Calculated properties

| Crystal | Case | Method | Remark | Result |
|---|---|---|---|---|
| bare NiAl (110) substrate | surface Ni atom (bonded to H, 6 Al and 4 Ni, and to 2 B of the adsorbate; level with the adsorbate-free surface's top heavy atom) beside reacted B2H6 (split into B2H5 (on Al and Ni) and H (on Ni)), adsorption density 1.08 nm⁻² | r2SCAN+rVV10 | other products may be lower | nickel–hydrogen bond length 1.75 angstrom; shortest Ni–Al bond length 2.48 angstrom; longest Ni–Al bond length 2.61 angstrom; lower end of the Ni–Ni bond-length range 2.86 angstrom; longest Ni–Ni bond 2.94 angstrom; min. Ni-B bond length (B in adsorbate) 2.09 angstrom |
| bare NiSi(010), in the setting Pnma, whose b is the shortest axis | surface Ni atom (bonded to H and 5 Si, and to Si of the adsorbate; 0.2 Å above the adsorbate-free surface's top heavy atom) beside intact adsorbed SiH2(NMe2)2, coverage 0.89 per nm² | r2SCAN+rVV10 | the thin slab distorts; the surface is metastable, as it has a lower form | nickel–hydrogen bond length 1.60 angstrom; shortest Ni–Si bond length 2.37 angstrom; longest Ni–Si bond length 2.61 angstrom; distance from surface Ni to the bonded Si atom of the adsorbate 2.28 angstrom |